formula & space group & method & remark & threshold energy for direct absorption of 1 per micrometer [eV] & calculated onset–gap separation (E$_{onset}$ − E$_{gap}$) [eV] & threshold energy for direct absorption of 10 per micrometer [eV] & direct optical absorption coefficient α at λ = 589 nm [per μm] & ideal solar conversion efficiency of a 0.5 micron thick PV cell without phonon-assisted absorption [%] \\
\hline
Cd$_2$SnCl$_8$ (cadmium tin chloride) & #121 & r²SCAN+rVV10 shifted to the HSE06 gap & - & 4.45 & 0.02 & 5.06 & 0.00 & 0.0 \\
NaH$_4$F$_5$ & #88 & r²SCAN shifted to the HSE06 gap & - & 10.03 & 0.13 & 10.66 & 0.00 & 0.0 \\
SrNpTaO$_6$ (strontium neptunium tantalum oxide) & #163 & r²SCAN shifted to the HSE06 gap & - & 3.10 & 0.12 & 3.11 & 0.00 & 3.1 \\
CsTiF$_5$ (cesium titanium fluoride) & #71 & r²SCAN shifted to the HSE06 gap & - & 6.93 & 0.48 & 7.09 & 0.00 & 0.0 \\
Cs$_3$NaBe$_2$F$_8$ (cesium sodium beryllium fluoride) & #164 & r²SCAN shifted to the HSE06 gap & - & 9.40 & 0.39 & 10.06 & 0.00 & 0.0 \\
C5H10Br2O2 & P21/c & r²SCAN+rVV10 shifted to the HSE06 gap & - & 6.31 & 0.08 & 6.50 & 0.00 & 0.0 \\
C$_{10}$H$_{18}$Cl$_2$O$_2$ & #4 & r²SCAN+rVV10 shifted to the HSE06 gap & - & 6.57 & 0.10 & 7.63 & 0.00 & 0.0 \\
Ca$_3$SeO$_6$ & #148 & r²SCAN shifted to the HSE06 gap & - & 4.83 & 0.60 & 5.47 & 0.00 & 0.0 \\
Tc$_2$O$_5$F$_4$ & #14 & r²SCAN+rVV10 shifted to the HSE06 gap & - & 3.54 & 0.06 & 3.93 & 0.00 & 0.9 \\
monoclinic DyScO2Se & P21/m & r²SCAN shifted to the HSE06 gap & 4f levels left out & 3.81 & 0.57 & 4.33 & 0.00 & 0.2 \\
KCeF5 & Immm & r²SCAN shifted to the HSE06 gap & - & 5.69 & 0.28 & 5.84 & 0.00 & 0.0 \\
BaCdGaF$_7$ (barium cadmium gallium fluoride) & #15 & r²SCAN shifted to the HSE06 gap & - & 7.39 & 0.53 & 8.06 & 0.00 & 0.0 \\
Rb$_3$La$_2$YSe$_6$ (rubidium lanthanum yttrium selenide) & #12 & r²SCAN+rVV10 shifted to the HSE06 gap & - & 3.36 & 0.44 & 3.49 & 0.00 & 1.7 \\
potassium hexabromohafnate (K$_2$HfBr$_6$) & #14 & r²SCAN+rVV10 shifted to the HSE06 gap & - & 4.61 & 0.08 & 4.71 & 0.00 & 0.0 \\
NbSbF$_{10}$ & #2 & r²SCAN+rVV10 shifted to the HSE06 gap & - & 7.16 & 0.14 & 7.89 & 0.00 & 0.0 \\
Y3ScO6 & R-3 & r²SCAN shifted to the HSE06 gap & - & 6.28 & 0.07 & 6.60 & 0.00 & 0.0 \\
trigonal cesium lanthanum cerium sulfide (Cs2LaCeS4) & P-3m1 & r²SCAN+rVV10 shifted to the HSE06 gap & - & 3.06 & 0.14 & 5.32 & 0.00 & 3.0 \\
C$_{10}$H$_{14}$CdN$_4$O$_4$ & #2 & r²SCAN+rVV10 shifted to the HSE06 gap & - & 6.02 & 0.03 & 6.24 & 0.00 & 0.0 \\
KAgBeCl$_4$ (potassium silver beryllium chloride) & #11 & r²SCAN+rVV10 shifted to the HSE06 gap & - & 5.82 & 0.70 & 6.85 & 0.00 & 0.0 \\
Na$_3$Li$_3$MgCl$_8$ (sodium lithium magnesium chloride) & #166 & r²SCAN shifted to the HSE06 gap & - & 6.97 & 0.02 & 7.61 & 0.00 & 0.0 \\
Ag2TeO3 & P21/c & r²SCAN shifted to the HSE06 gap & - & 3.57 & 0.45 & 4.02 & 0.00 & 1.1 \\
Ba$_2$Ti$_6$O$_{11}$N$_2$ & #8 & r²SCAN shifted to the HSE06 gap & - & 3.55 & 0.03 & 3.72 & 0.00 & 1.0 \\
Rb$_3$La$_2$NdO$_6$ (rubidium lanthanum neodymium oxide) & #12 & r²SCAN shifted to the HSE06 gap & 4f levels left out & 4.89 & 0.04 & 5.43 & 0.00 & 0.0 \\
Na$_2$SrCeF$_8$ (sodium strontium cerium fluoride) & #119 & r²SCAN shifted to the HSE06 gap & - & 4.85 & 0.12 & 5.02 & 0.00 & 0.0 \\
RbMgVCl6 & C2 & r²SCAN+U+rVV10 shifted to the HSE06 gap & - & 3.09 & 0.08 & 4.61 & 0.00 & 1.3 \\
KCdZnCl$_5$ (potassium cadmium zinc chloride) & #15 & r²SCAN+rVV10 shifted to the HSE06 gap & - & 5.15 & 0.24 & 5.68 & 0.00 & 0.0 \\
alpha-BaZr(PO$_4$)$_2$ & #12 & r²SCAN shifted to the HSE06 gap & - & 6.24 & 0.08 & 6.61 & 0.00 & 0.0 \\
CsNaAgCl$_3$ (cesium sodium silver chloride) & #11 & r²SCAN+rVV10 shifted to the HSE06 gap & - & 4.24 & 0.08 & 6.36 & 0.00 & 0.0 \\
Ba$_3$SmRhO$_6$ (barium samarium rhodium oxide) & #167 & r²SCAN shifted to the HSE06 gap & 4f levels left out & 3.79 & 0.09 & 3.99 & 0.00 & 0.3 \\
C$_9$H$_{10}$N$_4$O$_3$ & #2 & r²SCAN+rVV10 shifted to the HSE06 gap & - & 4.50 & 0.00 & 4.60 & 0.00 & 0.0 \\
RaPb$_2$(CO$_3$)$_2$F$_2$ & #166 & r²SCAN shifted to the HSE06 gap + spin-orbit coupling & - & 5.03 & 0.03 & 5.03 & 0.00 & 0.0 \\
BaLa$_2$F$_8$ (barium lanthanum fluoride) & #12 & r²SCAN shifted to the HSE06 gap & - & 9.16 & 0.06 & 9.41 & 0.00 & 0.0 \\